With PBEsol, we obtain for a CaTiO3-based perovskite alloy with 3 La on the Ca sublattice and 3 Al on the Ti sublattice per 8 formula units (single SQS, zero stress, space group P1) (remark: not checked against measurements) a lowest zone-center optical phonon frequency of the 40-atom cell without LO-TO splitting of 80 cm^-1 and an ω_max(Γ) (optical modes, 40-atom cell, no LO-TO splitting) of 797 cm^-1.
With DD-PBE0 on HSE06 geometries, we obtain for an Au-for-Si substitution in α-quartz silicon dioxide (charge -2, spin 1/2, about C1 symmetry, nucleus: Si with 4 O at 1.56 to 1.65 Å, 3.35 Å from the atom with the most spin) a Voronoi atomic spin population ρ of 0.005 electrons.
Calculations on an O atom (bonded to 2 In and 2 Zn at 2.02 to 2.16 Å) in amorphous InGaZnO4 (defect-free, quenched sample 4) with LAK on r2SCAN geometries (remark: such values missed their lab check; a learned potential made the glass; the sign means little, as η is near 1) yield an oxygen-17 quadrupolar coupling C_Q of 1.53 MHz.
Calculations on gaseous Si(nPr) (name: propylsilicon) with binary-encounter-Bethe (BEB) theory on Hartree-Fock orbitals with an ωB97M-V threshold (remark: not checked against measurements) yield a total cross section for ionization by electron impact at 50 eV of 12.0 Å², a total cross section for ionization by electron impact at 70 eV of 12.3 Å², a total cross section for ionization by electron impact at 100 eV of 11.6 Å², a total cross section for ionization by electron impact at 200 eV of 8.77 Å², a total cross section for ionization by electron impact at 500 eV of 4.98 Å² and a total cross section for ionization by electron impact at 1000 eV of 2.98 Å².
With r²SCAN, we obtain for an O atom (bonded to 3 In and 1 Zn; 3.60 Å from the defect) at interstitial H (charge +1; as a hydroxyl; nearest metals In at 2.5 Å, In at 2.6 Å, In at 2.7 Å, In at 2.9 Å and In at 3.1 Å) in non-crystalline In–Ga–Zn oxide with [In]:[Ga]:[Zn] = 10:1:1 (remark: not checked against measurements; a learned potential made the glass; includes a lasting rearrangement of the glass; without the cell's charged background, about 0.2 eV higher per unit of positive charge; with the core hole its sign may differ) an O 1s BE shift (initial state only) vs. mean O BE of the defect-free film of 0.53 eV and a ΔE_B(O 1s, initial state) with respect to the same site in the defect-free cell of 0.27 eV.
Calculations on gaseous Mg(C5H5)2 (from the crystal with space group P21/c, 2 formula units per primitive cell, hypothetical packing copied from the Fe analogue) with rev-vdW-DF2 yield a permanent dipole moment of 0.00 D and a mean Mg–C bond distance of 2.330 Å.
With r²SCAN, we obtain for Pca21-phase HfO2 doped with 12.5% Gd and 6.25% Ce (cation-site basis) and containing 3.12% compensating O vacancies (O-site basis) (zero external stress, one Hf26Gd4Ce2O62 SQS supercell, one domain, index 1 for the long axis and 3 for the polar axis, pointing along P relative to fluorite) (remark: not checked against measurements; the polar phase is strongly distorted) an elastic stiffness C11 of 346 GPa, an elastic stiffness C22 of 400 GPa, an elastic stiffness C33 of 390 GPa, an elastic stiffness C23 of 134 GPa, an elastic stiffness C13 of 109 GPa and an elastic stiffness C12 of 128 GPa.
Calculations on the band of the Si-H stretch of SiH bonded to Ge and two Si (one mode per cell) at the reacting site after the step SiH2Cl2(g) → SiHCl2* + H* (at the two atoms of one dimer (bare Si and bare Ge)) on clean (2 × 1) Si(001) surface (2.4 nm² supercell) with r2SCAN+rVV10 (remark: the product may have lower forms) yield a band position (harmonic approximation) of 2165 cm^-1, an anharmonic frequency (Morse estimate) of 2085 cm^-1 and a harmonic wavenumber after deuteration (H → D) of 1558 cm^-1.
Calculations on a-Al2O3/a-InGaZnO4 interface with a nearby oxygen vacancy (1.5 angstroms inside the InGaZnO4 (amorphous) from interface 1) with TASK (remark: one site in one model; the glass itself may hold the carrier; a nearby site is lower; a lower state of another sort isn't counted; the carrier is trapped on other atoms nearby; a lower structure may be missing; the same calculation in HSE06 missed its lab check) yield a +2/0 CTL referenced to the VBM of amorphous InGaZnO4 of 1.93 eV.
Calculations on a free-standing (010) film of 3 cation layers cut from polar orthorhombic (Pca21) ZrO2 (polar axis c, bare) with r2SCAN on r2SCAN+rVV10 geometries (remark: not checked against measurements; it may have no barrier to the lower form; only metastable) yield an E_surf (mean of both faces) of 2.14 J m⁻², an energy with respect to the bulk monoclinic (P21/c) phase of 1241.7 meV per cation and an abs. face-to-face vacuum-level offset of 0.33 eV.
With r2SCAN+rVV10, we obtain for rock-salt MgO with 1 Be for Mg in 16 formula units ((111) film clamped to the lattice of VN, space group Cm, pseudocubic axes a ≤ b ≤ c) (remark: not checked against measurements; includes local shifts around the defects) an average a-axis polar displacement of magnesium atoms of 0.015 Å, an avg. Mg polar shift ∥ b of 0.015 Å, a mean polar off-centring of magnesium along the c axis of 0.015 Å and an ionic polarisation using formal charges of 10.5 μC cm⁻².
Calculations on CCCC adsorbed on Si-terminated NiSi2(111) with r2SCAN+rVV10//rev-vdW-DF2 (remark: the same calculation in rev-vdW-DF2 missed its lab check; the surface itself rearranges) yield a formation energy relative to CH4(g) and H2(g) of 9.70 eV.
Calculations on the gas-phase dissociative ionization e⁻ + Si(SiCl3)Cl2 → Si(SiCl3)Cl⁺ + Cl + 2 e⁻ with CCSD(T)//ωB97X-D3(BJ) (remark: not checked against measurements) yield a minimum energy thermochemically required for the reaction at 0 K of 11.92 eV.
With PBEsol, we obtain for TiO2 (anatase, 8 f.u.) with P on 2 of the Ti sites and N on 2 of the O sites (energetically most favorable arrangement found, stress-free cell (P21), referred to ideal anatase axes with a ≤ b, mechanically clamped single-domain response at 0 K) (remark: the same calculation in r2SCAN+rVV10 missed its lab check) an avg. static dielectric constant κ of 24.3, a static dielectric constant ε_0 in the a direction of 28.3, a static permittivity in the b direction of 28.3 and an ε_c(0) of 16.4.
With r²SCAN, we obtain for an O atom (bonded to 1 In and 3 Zn; 3.33 Å from the defect) at an O vacancy holding one H (charge -1; as H on metal; the missing O was bonded to 1 In, 1 Ga and 1 Zn; nearest metals Ga at 1.6 Å, In at 2.2 Å, Zn at 2.9 Å, In at 3.3 Å and In at 3.5 Å) in non-crystalline In–Ga–Zn oxide with [In]:[Ga]:[Zn] = 5:1:6 (remark: such values missed their lab check; a learned potential made the glass; it may ionize in a larger cell; metals trap two of the electrons, and in HSE06 such forms are almost never as stable as charge +1) an oxygen-17 quadrupolar coupling C_Q of -1.47 MHz and a η (EFG) of 0.86.
Calculations on the aqueous conversion of [In(NH3)3(H2O)3]³⁺ (octahedral, singlet) to [In(NH3)3(H2O)4]³⁺ (pentagonal bipyramidal, singlet) (balanced by liquid water) with ωB97M-V/SMD//B3LYP-D4 with no outer waters (remark: not checked against measurements) yield a ΔG°(25 °C) of 21.1 kJ/mol.